First-principles data

We ran r2SCAN with HSE06 band edges on molybdenum at an interstitial site (Mo_i) in cubic diamond (C) (dopant-favourable growth limit, μ_Mo − μ_Mo(elemental) = -0.43 eV) (remark: a lower state may be missing; not checked against measurements) and found that its E_form at the VBM (q = -2) is 30.55 eV.